Computed values

With PBEsol, we obtain for Cs2ScAgCl6 [P4/mmm] (P4/mmm ordering, 33% unlike pairs) an energy relative to the ordered Fm-3m structure of 54.98 meV atom⁻¹.
With r2SCAN+SOC, we obtain for Cs2LiYCl6 [P4/mmm] (P4/mmm order with 33% unlike pairs) (remark: doubtful: it includes the strain energy of another functional's geometry) an energy relative to the ordered Fm-3m structure of 77.11 meV atom⁻¹.
Calculations on Cs2PbSnBr6 [P4/mmm] (P4/mmm ordering, 33% unlike pairs) with r2SCAN yield an energy relative to the ordered Fm-3m structure of 0.383 meV atom⁻¹.
Calculations on BiInH6 [P4/mmm] (P4/mmm order with 67% unlike pairs) with PBE (remark: doubtful: it includes the strain energy of another functional's geometry) yield an energy relative to the ordered Fm-3m structure of 4.647 meV atom⁻¹.
Calculations on Cs2AuAsI6 [P4/mmm] (P4/mmm ordering, 33% unlike pairs) with PW91 (remark: doubtful: it includes the strain energy of another functional's geometry) yield an energy relative to the ordered Fm-3m structure of 11.45 meV atom⁻¹.
Calculations on Ba2ZrSnO6 [P4/mmm] (P4/mmm ordering, 67% unlike pairs) with HSE03 (remark: doubtful: it includes the strain energy of another functional's geometry) yield an energy relative to the ordered Fm-3m structure of 7.988 meV atom⁻¹.
With MACE-MPA-0+D3(BJ) (machine-learned potential), we obtain for BaCaTi2O6 [P4/mmm] (P4/mmm ordering, 67% unlike pairs) an energy relative to the ordered Fm-3m structure of -5.781 meV atom⁻¹.
With PBEsol, we obtain for Rb2ScAgBr6 [P4/mmm] (P4/mmm ordering, 67% unlike pairs) (remark: doubtful: it includes the strain energy of another functional's geometry) an energy relative to the ordered Fm-3m structure of 17.66 meV atom⁻¹.
Calculations on MgSr2TeO6 [P4/mmm] (P4/mmm ordering, 33% unlike pairs) with PET-OMAD-S (machine-learned potential) yield an energy relative to the ordered Fm-3m structure of 207.7 meV atom⁻¹.
With PBEsol, we obtain for Ni2CuSn [P4/mmm] (P4/mmm ordering, 33% unlike pairs) (remark: doubtful: it includes the strain energy of another functional's geometry) an energy relative to the ordered Fm-3m structure of 110.6 meV atom⁻¹.
Calculations on Cs2LiLaCl6 [P4/mmm] (P4/mmm ordering, 67% unlike pairs) with CHGNet 0.3.0 (machine-learned potential) yield an energy relative to the ordered Fm-3m structure of 59.68 meV atom⁻¹.
Calculations on ScPb2SbO6 [P4/mmm] (P4/mmm ordering, 33% unlike pairs) with r2SCAN yield an energy relative to the ordered Fm-3m structure of 69.19 meV atom⁻¹.
Calculations on Pb2HfNbO6 [P4/mmm] (P4/mmm order with 33% unlike pairs) with PET-OMAD-S (machine-learned potential) yield an energy relative to the ordered Fm-3m structure of -10.85 meV atom⁻¹.
Calculations on Cs2AgBiBr6 [P4/mmm] (P4/mmm ordering, 67% unlike pairs) with PW91 (remark: doubtful: it includes the strain energy of another functional's geometry) yield an energy relative to the ordered Fm-3m structure of 30.71 meV atom⁻¹.
With SevenNet-0 (machine-learned potential), we obtain for Pd2LiBi [P4/mmm] (P4/mmm ordering, 67% unlike pairs) an energy relative to the ordered Fm-3m structure of -5.867 meV atom⁻¹.
With RPBE, we obtain for Ca2TiSiO6 [P4/mmm] (P4/mmm order with 33% unlike pairs) (remark: doubtful: it includes the strain energy of another functional's geometry) an energy relative to the ordered Fm-3m structure of 51.17 meV atom⁻¹.
With SCAN, we obtain for BaPbSn2O6 [P4/mmm] (P4/mmm ordering, 33% unlike pairs) (remark: doubtful: it includes the strain energy of another functional's geometry) an energy relative to the ordered Fm-3m structure of 0.954 meV atom⁻¹.
Calculations on BaSrTi2O6 [P4/mmm] (P4/mmm ordering, 67% unlike pairs) with LDA (remark: doubtful: it includes the strain energy of another functional's geometry) yield an energy relative to the ordered Fm-3m structure of -3.551 meV atom⁻¹.
With PET-OMat-S (machine-learned potential), we obtain for Cs2NaBiI6 [P4/mmm] (P4/mmm ordering, 33% unlike pairs) an energy relative to the ordered Fm-3m structure of 44.00 meV atom⁻¹.
With PET-OMAD-S (machine-learned potential), we obtain for K2NaScF6 [P4/mmm] (P4/mmm ordering, 33% unlike pairs) an energy relative to the ordered Fm-3m structure of 93.47 meV atom⁻¹.
Calculations on Cs2LiSbCl6 [P4/mmm] (P4/mmm ordering, 33% unlike pairs) with PBE (remark: doubtful: it includes the strain energy of another functional's geometry) yield an energy relative to the ordered Fm-3m structure of 55.38 meV atom⁻¹.
Calculations on Ba2YNbO6 [P4/mmm] (P4/mmm ordering, 67% unlike pairs) with PET-OMat-S (machine-learned potential) yield an energy relative to the ordered Fm-3m structure of 37.56 meV atom⁻¹.
With PBEsol, we obtain for Cs2NaSbCl6 [P4/mmm] (P4/mmm ordering, 33% unlike pairs) an energy relative to the ordered Fm-3m structure of 54.20 meV atom⁻¹.
Calculations on Ni2MnIn [P42/mmc] with PBE (remark: doubtful) yield an energy relative to the ordered Fm-3m structure of 40.24 meV atom⁻¹.